DFT results

crystal, symmetry, functional, remark, "Seebeck coefficient S (undoped, DOS scattering, 300 K) [μV K⁻¹]", "Seebeck coefficient S (undoped, DOS scattering, 600 K) [μV K⁻¹]", "Seebeck coefficient S (undoped, DOS scattering, 900 K) [μV K⁻¹]"
Pb6Se5, C2/m, r²SCAN + SOC, "The undoped crystal's own electrons and holes change the coefficient by 10 μV/K or more up to 10²⁰ per cm³ at 300 K, up to 10²¹ at 600 K and up to 10²¹ at 900 K, and the second set's often at heavier doping and lower temperature too. Those values, of which some even have their sign reversed, hang on the overlap, and on giving electrons and holes the same relaxation time. r2SCAN can close a real gap. HSE06 gives these bands no gap", 9, 15, 18